[HSE06 hybrid DFT] monoclinic Na₁₅AgPt₈H₁₆F₆₄ [C2, no. 5]: calculated band-gap energy = 3.82 eV
[r2SCAN meta-GGA] rhombohedral ZnSc₃Zr₅N₈ [R3m, no. 160], ISPIN = 1: average volume per atom = 12.0 Å³ per atom
[r2SCAN meta-GGA] Pu6ZrO12 [R-3]: largest atom-resolved magnetic moment = 4.08 μB, magnetization = 1.17 T, modulus of the electron spin polarization P(EF) = 100 %, min(E_non-FM) − EFM = 11 meV per magnetic atom
[r2SCAN meta-GGA] tetragonal Mg₈AgBe₇Si₁₆P₃₂ [I4̄, no. 82]: K0 = 87 GPa